DFT results

compound; symmetry; experiment; theory; KR (300 K, r2SCAN+rVV10) [GPa]
Cs4 O7 V2; C2/m; -; r2SCAN+rVV10, Reuss's bound at 300 K; 29.2
zinc blende AlAs; -; bulk modulus 77 GPa (zincblende); r2SCAN+rVV10, Reuss's bound at 300 K; 76.0